DFT results

## α-cristobalite SiO2(101) with 4.9 single silanols per nm², loss peak (mostly the antisymmetric Si-O stretch of O bonded to two Si) in the infrared difference spectrum (after less before, reacting groups only, field normal to the surface, 20 cm-1 line width) of the step O-SiMe3* + SiH(NMe2)3 → O-SiH(NMe2)2* + SiMe3(NMe2) (earlier: SiMe3(NMe2) binds at O-H and loses NMe2 as HNMe2), 1.6 nm² cell
r2SCAN+rVV10 results
remark: not checked against measurements; the product may have lower forms
IR band strength lost per cell, taken as that of one line with the same peak amplitude: 300 km/mol